First-principles data

## CrScO₂Cl₂ (space group No. 25)
r2SCAN+U+rVV10 results
electron effective mass m*: 2.00 m_e

## C₅H₁₂ClGaO (space group No. 14)
r2SCAN+rVV10 results
electron effective mass m*: 0.56 m_e